Computed values

| compound | method | remark | segregation energy from the same defect in bulk RhAl (negative if bound) [eV] |
|---|---|---|---|
| boundary diffusion of interstitial F along the [1-10]-axis Σ3 (112) symmetric tilt grain boundary in CsCl-type RhAl | RPBE | not checked against measurements | -1.36 |